Computed values

Al2O3, recoiling O atom, corundum structure, bonded to 4 Al, 190-atom cell at 0 K, kicked along [-0.2 -0.8 1 -0.17], 61° from pointing at a bonded neighbour, on a line that passes 0.9 Å from the Al atom 3.1 Å ahead; r²SCAN molecular dynamics (remark: this method missed its lab check in oxides; from the kinematics of one head-on collision with a free atom); minimum xenon ion kinetic energy to reach the recoil threshold for any stable defect: 61.2 eV; minimum electron kinetic energy to reach the recoil threshold for any residual lattice damage: 151 keV
Si (Fd-3m, cubic), primary knock-on silicon atom, PKA coordinated by 4 Si, 144-atom supercell, 0 K, recoil direction [0.84 -0.49 -1], 15° from the direction to a bonded neighbor, impact parameter 0.6 Å with the Si atom 2.3 Å ahead; r²SCAN molecular dynamics (remark: not checked against measurements; may be too low, as the damage wasn't relaxed; from the kinematics of one head-on collision with a free atom); minimum xenon ion kinetic energy to reach the recoil threshold for any stable defect: 23.6 eV; minimum electron kinetic energy to reach the recoil threshold for any residual lattice damage: 153 keV